{"formula": "InGaZnO4 quenched into the amorphous state at 270 K ps⁻¹", "case": "Zn atom (neighbours O at 1.85, 1.85 and 2.13 Å; nearest metal In at 3.23 Å; 1.99 Å from the defect) at an O vacancy (charge +2; the missing O was bonded to 2 In and 1 Zn; nearest metals Zn at 2.0 Å, In at 2.0 Å, In at 2.6 Å, Ga at 3.1 Å and Ga at 3.2 Å)", "xc": "r²SCAN ΔSCF", "remark": "not checked against measurements; a learned potential made the glass; without the cell's charged background, about 0.2 eV higher per unit of positive charge", "Zn 2p XPS binding energy shift vs. the mean over Zn atoms in the defect-free film [eV]": 0.60}